{"compound": "NbS4V", "system": "two-dimensional structure, uniaxially strained by -1% along a shortest lattice vector", "method": "WC", "electronic DOS in a window of about ±0.2 eV centered on the Fermi energy [states/eV per atom]": 0.595, "spin polarization near EF [%]": -24.97, "largest on-site spin moment [Bohr magnetons]": 0.836}
{"compound": "CuO3W", "space_group": "No. 221", "method": "DFT-LDA", "electronic DOS in a window of about ±0.2 eV centered on the Fermi energy [states/eV per atom]": 0.230}
{"compound": "HfNi6Ta", "space_group": "No. 187", "system": "under biaxial strain of -1% in the (11-20) plane", "method": "PW91", "electronic DOS in a window of about ±0.2 eV centered on the Fermi energy [states/eV per atom]": 0.463}
{"compound": "HfLa2MnO6", "space_group": "No. 123", "method": "LAK", "electronic DOS in a window of about ±0.2 eV centered on the Fermi energy [states/eV per atom]": 0.282, "spin polarization near EF [%]": 9.01, "largest on-site spin moment [Bohr magnetons]": 4.058}